Calculated properties

[PBEsol+SOC] MnCo5Ga4 [P4/mmm]: total magnetic moment per atom = 0.47 μB/atom
[DFT (r2SCAN)] tetragonal MnPt9Au2 [#123], -0.75% biaxial strain parallel to (100) (remark: doubtful: the run may have ended in a false, metastable or unconverged electronic or spin state): total magnetic moment per atom = 0.06 μB/atom
[rVV10+SOC] triclinic C14H10Br4FeS9 [#2], under 4 GPa: total magnetic moment per atom = 0.13 μB/atom
[DFT (r2SCAN)] hexagonal CoO [#186] (remark: not the ground state): total magnetic moment per atom = 1.50 μB/atom
[DFT (PBEsol)] FeNi5 [P4/mmm], +3% biaxial strain in the (001) plane, other dimensions held: total magnetic moment per atom = 0.97 μB/atom
[PBEsol+SOC] tetragonal MnCo2Al5 [#139]: total magnetic moment per atom = 0.23 μB/atom
[hybrid DFT (HSE06)] tetragonal SrNi3O4 [#123]: total magnetic moment per atom = 0.00 μB/atom
[hybrid DFT (HSE06)] tetragonal Gd2BiO2 [#139], strained +3% in shear between [001] and [100]: total magnetic moment per atom = 2.80 μB/atom
[hybrid DFT (HSE06)] cubic CuCr5Se8 [#216]: total magnetic moment per atom = 1.07 μB/atom
[OFR2] Mo2Fe3Al [P4/mmm]: total magnetic moment per atom = 0.40 μB/atom
[BEEF-vdW] trigonal Rh3NiGa2 [#164], uniaxial [1-100] strain of -3%: total magnetic moment per atom = 0.22 μB/atom
[DFT (r2SCAN)] monoclinic RbCaVI2Cl4 [#5], (001)-layered antiferromagnetic order: total magnetic moment per atom = 0.00 μB/atom